{"compound": "the reaction hfac* → CF3C(O)CC(CF3)O* + H* on Rh(100)", "system": "hfac: hexafluoroacetylacetonate", "method": "RPBE//rev-vdW-DF2", "remark": "not checked against measurements", "ΔE_rxn (species adsorbed separately) [eV]": -0.12}
{"compound": "CH3OH* → CH3O* + H* step on iridium(111) carrying 2.5 preadsorbed N,N'-dimethylacetamidinate (Me-amd) ligands per nm²", "system": "1.61 nm² cell, Me-amd: N,N'-dimethylacetamidinate", "method": "rev-vdW-DF2", "remark": "not checked against measurements", "ΔE_rxn (species adsorbed separately) [eV]": 0.12}
{"compound": "the reaction Al(CH2CHCH2)(C2H5)2* → Al(CH2CHCH2)(C2H5)* + C2H5* on Al-terminated Ni2Al3(10-11)", "method": "optB88-vdW//rev-vdW-DF2", "remark": "this method puts whole depositions too far uphill", "ΔE_rxn (species adsorbed separately) [eV]": -0.53}
{"compound": "hydroxylated α-Al2O3 substrate, (0001) face, bridging OH site density 15.3 nm⁻²", "system": "reaction O-H* + (O)2HfCl2* → (O)3HfCl* + HCl (later ligand exchange; following O-H* + HfCl4 → O-HfCl3* + HCl and then O-H* + O-HfCl3* → (O)2HfCl2* + HCl; the grafted Hf is bonded to two O and one OH of the surface), 1.37 nm² cell", "method": "ωB97M-V//r²SCAN+rVV10", "remark": "not checked against measurements; may be largely strain", "ΔE to the non-interacting products (reaction energy) [eV]": 2.44, "pre-desorption reaction energy (to adsorbed products) [eV]": 2.07, "desorption energy of the gas-phase product [eV]": 0.36}
{"compound": "dissociation of adsorbed HCOOH into adsorbed COOH and H on Ru(0001) with 1.3 preadsorbed Cp ligands per nm²", "system": "1.59 nm² cell", "method": "r²SCAN+rVV10//rev-vdW-DF2", "remark": "not checked against measurements", "ΔE_rxn (species adsorbed separately) [eV]": -0.98}
{"compound": "reaction CH3OH* → CH3* + OH* on Al/Cu-terminated θ-CuAl2(101)", "method": "rev-vdW-DF2", "remark": "not checked against measurements", "ΔE_rxn (species adsorbed separately) [eV]": -1.36}
{"compound": "reaction HiPr-amd* → iPr-amd* + H* on Al/Cu-terminated η2-CuAl(001) (axes b < c < a)", "system": "HiPr-amd: N,N'-diisopropylacetamidine, iPr-amd: N,N'-diisopropylacetamidinate", "method": "RPBE//rev-vdW-DF2", "remark": "not checked against measurements", "ΔE_rxn (species adsorbed separately) [eV]": -0.63}
{"compound": "surface reaction CHC_ads → CH_ads + C_ads at the Al/Co-terminated (110) surface of CoAl", "method": "r²SCAN+rVV10//rev-vdW-DF2", "remark": "not checked against measurements; the slab's lower magnetic state isn't used", "ΔE_rxn (species adsorbed separately) [eV]": -0.19}